Simulation summary

When Ti₃NbN₄ in P3̄m1 is calculated with r2SCAN meta-GGA, the volume is 10 A^3/atom.

When ScTiO₂(BO₃) in Cc is calculated with r2SCAN meta-GGA, the mass per unit volume is 3.75 g/cc, the formation energy with respect to competing phases is 33 meV atom⁻¹ and the energy of cohesion is 6.90 eV atom⁻¹.

We ran Eliashberg theory (on r2SCAN's linear response, with PBEsol's spin-orbit correction) on Sr₂Rh₃Ir₂B₄ in Fmmm (spin-orbit: if heavy) and found that its coherence length ξ of the defect-free superconductor from r2SCAN, with any correction for spin-orbit interaction is 23 nm, its superconducting gap variation across the Fermi surface (r2SCAN, SOC-corrected where applicable) is 81 % and its product λ⟨ω²⟩ of EPC constant and mean square phonon frequency in r2SCAN, with any SOC correction is 1084 meV².

When Ca₄AuTe₃ in Pm3̄m (start: r²SCAN) is calculated with G0W0@r2SCAN, the G0W0 quasiparticle lifetime of electrons 2 eV above the Fermi level is 3.6 fs, the electron inelastic mean free path λ at 2 eV in the G0W0 approximation is 1.9 nm and the electron inelastic mean free path λ at 5 eV in the G0W0 approximation is 0.7 nm.

We ran r2SCAN+D4 on ω-Zr and found that its magnetic moment is 0.0 μB per atom.

When La₅Pb₃Ge in P6₃/mcm is calculated with r2SCAN meta-GGA, the magnetic moment is 0.0 μB per atom.

When SrZnSiS₄ in P3₁ is calculated with r2SCAN+rVV10, the mass per unit volume is 3.23 g/cc, the formation energy with respect to competing phases is 22 meV atom⁻¹ and the energy of cohesion is 4.31 eV atom⁻¹.

When Ni3Sc12N12H2 in Immm is calculated with Meep, on r2SCAN, the ER of the wire-grid polarizer (WGP) at 193 nm is 34.0 dB and the wire-grid polarizer transmittance at 193 nm is 25 %.

We ran r2SCAN+rVV10 on Sc₂AsTe in P6₃/mmc and found that its mass per unit volume is 5.38 g/cc, its formation energy with respect to competing phases is -31 meV atom⁻¹, its energy of cohesion is 5.07 eV atom⁻¹ and its density of states at the Fermi energy is 0.53 per eV per atom.

When Al₅SiAs₄ in I4̄ is calculated with r2SCAN meta-GGA, the magnetic moment is 0.0 μB per atom.

We ran r2SCAN meta-GGA on Pd₅AgHg₂ in I4/mmm and found that its mass per unit volume is 13.17 g/cc, its formation energy with respect to competing phases is 18 meV atom⁻¹, its energy of cohesion is 3.20 eV atom⁻¹ and its density of states at the Fermi energy is 0.57 per eV per atom.

When V₃Si₂N₆ in R3m is calculated with r2SCAN meta-GGA (remark: the magnetic order is undecided), the magnetic moment is 0.0 μB per atom.

We ran r2SCAN meta-GGA on Mg₂NiIrO₆ in P2₁/c and found that its modulus of rigidity (G) is 77 GPa and its E-modulus is 199 GPa.

We ran r2SCAN+rVV10 on Sc2SCl2 in P-3m1 and found that its mass per unit volume is 3.11 g/cc, its formation energy with respect to competing phases is -19 meV atom⁻¹, its energy of cohesion is 5.11 eV atom⁻¹ and its density of states at the Fermi energy is 0.41 per eV per atom.

When half-Heusler TaCoSn (temperature: 900, bands: hse06, carriers: holes, doping: 19) is calculated with r2SCAN's bands fitted to HSE06's (with spin-orbit coupling), the band-gap energy of the bands employed, from HSE06 with spin-orbit coupling (SOC) is 1.44 eV.

We ran r2SCAN+rVV10 on NaZn2Cr2O10H3 in C2/m and found that its volume is 10 A^3/atom.

When chalcopyrite CuBSe2 in I-42d (temperature: 900, bands: hse06, carriers: electrons, doping: 19) is calculated with strained cells' levels (r2SCAN, without spin-orbit coupling), the electron DP constant is 2.9 eV.

When the (111) facet of Sr₂AuSb in Fm3̄m is calculated with r2SCAN+rVV10, the surface energy γ is 0.7 J/m2.

We ran GGA-PBEsol on ScHfB₄ in Immm and found that its volume is 10 A^3/atom.

We ran r2SCAN+rVV10 on NH₄In₈(PH₄)I₁₀ in Pm and found that its computed minimum direct energy gap is 1.60 eV.

We ran r2SCAN meta-GGA on the (0001) surface of Y3ScO6 in R-3 and found that its surface energy γ is 1.4 J/m2.

We ran r2SCAN+D4 on CuGa(CN)₄ in P4̄3m and found that its bulk modulus B_0 is 68 GPa.

When NiPtO₂ in Pmmm (temperature: 300) is calculated with Boltzmann equation in PET-MAD, on a structure that the potential relaxed and DFT didn't, the ratio of coherences' conductivity κ_C to total lattice thermal conductivity at room temperature (Boltzmann equation, machine-learned force field) is 0.04 %, the 4ph share of the total scattering rate of heat-carrying phonons at room temperature (phonon BTE with an ML potential) is 5.0 %, the thermal-conductivity-weighted median phonon mean free path at room temperature from the BTE with a machine-learning interatomic potential is 177.4 nm, the κ_ph(300 K) along a from Boltzmann transport with a machine-learned force field is 121.81 W/mK, the bb component of the lattice thermal conductivity tensor at room temperature (BTE with MLIP force constants) is 143.15 W/mK and the c-axis κ_lat at room temperature from Boltzmann transport with a machine-learned force field is 92.51 W/mK.

We ran r2SCAN+U on K₅Ni₂O₄F in P4/ncc and found that its highest magnetic moment on any atom is 1.36 Bohr magnetons, its spontaneous magnetization is 0.00 T and its lowest energy among non-FM spin configurations, referenced to FM is -4 meV per magnetic atom.